Calculations on the IrTiSc(10-10) surface (P-62m) (15.0 Å thick film) with LDA (remark: doubtful: it includes the strain energy of another functional's geometry) yield a surface energy of 2.48 J/m2.

Calculations on the Rh<sub>2</sub>LaP<sub>2</sub>(100) surface (P4/nmm) (12.5 Å thick film) with rVV10 (remark: doubtful: it includes the strain energy of another functional's geometry) yield a surface energy of 1.11 J/m2.

With LDA, we obtain for the Ir<sub>4</sub>Sc<sub>5</sub>Mg(110) surface (P4/mmm) (8.9 Å thick film) (remark: doubtful: it includes the strain energy of another functional's geometry) a surface energy of 1.95 J/m2.

Calculations on the (001) surface of TaPd2 (I4/mmm) (16.7 Å film) with HSE (remark: doubtful: it includes the strain energy of another functional's geometry) yield a surface energy of 2.19 J/m2.

Calculations on the ZnCd<sub>2</sub>SeTe<sub>2</sub>(100) surface (Cmc2<sub>1</sub>) (19.8 Å thick film) with r2SCAN+D3(BJ)-ATM yield a surface energy of 0.36 J/m2.

With GGA-PBEsol, we obtain for the Y<sub>2</sub>Se<sub>3</sub>(10-11) surface (R-3c) (11.7 Å thick film) a surface energy of 0.84 J/m2.

Calculations on the CoRuCaAs<sub>2</sub>(100) surface (I-4m2) (7.9 Å thick film) with HSE12s (remark: doubtful: it includes the strain energy of another functional's geometry) yield a surface energy of 1.41 J/m2.

Calculations on the (100) surface of MnNi2Cu (I4/mmm) (7.2 Å film) with r²SCAN yield a surface energy of 2.09 J/m2.

Calculations on the (110) surface of Ra2Sn (Fm-3m) (9.0 Å film) with SCAN+rVV10 (remark: doubtful: it includes the strain energy of another functional's geometry) yield a surface energy of 0.48 J/m2.

With GGA-PBEsol, we obtain for the ZnRhSr(100) surface (P4/nmm) (4.5 Å thick film) a surface energy of 0.94 J/m2.

With GGA-PBEsol, we obtain for the (10-10) surface of Pt3B2 (R-3c) (3.4 Å film) a surface energy of 1.60 J/m2.

Calculations on the (010) surface of CuNbO3 (P-1) (9.0 Å film) with r²SCAN yield a surface energy of 0.72 J/m2.

With HSE, we obtain for the Ta<sub>2</sub>Zr(10-10) surface (P6<sub>3</sub>/mmc) (9.6 Å thick film) (remark: doubtful: it includes the strain energy of another functional's geometry) a surface energy of 2.02 J/m2.

Calculations on the (010) surface of Ba2GeNAs (P21/m) (4.2 Å film) with r2SCAN+SOC (remark: doubtful: it includes the strain energy of another functional's geometry) yield a surface energy of 0.39 J/m2.

Calculations on the Na<sub>3</sub>Ba<sub>3</sub>PBi<sub>2</sub>(10-10) surface (P-62m) (7.2 Å thick film) with HSE yield a surface energy of 0.60 J/m2.

With MACE-MPA-0 (machine-learned potential), we obtain for the (100) surface of VCo4Ga3 (I4/mmm) (4.0 Å film) a surface energy of 1.66 J/m2.